| Compound | Case | Theory | Remark | EIS − E(site⁰) − E(HCl, gas) [eV] | ETS relative to neutral site + HCl(g) [eV] | Final-state energy relative to the isolated neutral site and gas-phase HCl [eV] |
|---|---|---|---|---|---|---|
| O vacancy near the interface of amorphous SiO₂ on monolayer MoS₂ | 2.5 Å into the amorphous SiO2 from interface 1, total charge 0, reaction: Si-Si + HCl → Si-Cl + H-Si | RPBE | one path at one site in one model; not checked against measurements | 0.02 | 1.13 | -1.60 |